DFT results

AM05 predicts that YLuH4S4Cl2 in Pm has an energy relative to the composition-weighted average of LuH₂S₂Cl and YH₂S₂Cl in their P21/m forms of 0.935 meV per atom.